When monoclinic Ag2Pb2S3 (C2/m) is calculated with evGW@r2SCAN, the calculated bandgap energy is 0.98 eV.
When trigonal MgBeZn2O4 (P3m1) is calculated with HISS+SOC, the calculated minimum direct band gap is 4.558 eV.